compound & symmetry & system & method & work function φ [eV] \\
\hline
ordered PdGe$_{0.5}$Si$_{0.5}$ & P2$_{1}$ & (100)-oriented surface, 9.9 Å thin film & RPBE & 4.37 \\